DFT results

| Formula | Space group | System | Theory | Remark | DOS within ~0.2 eV of EF [states/eV per atom] |
|---|---|---|---|---|---|
| GeSb2Se4 | R-3m | - | DFT (r2SCAN) | doubtful | 0.329 |
| MoSiC2 | P63mc | (11-20)-oriented surface, 7.7 Å film | DFT (PBEsol) | - | 0.514 |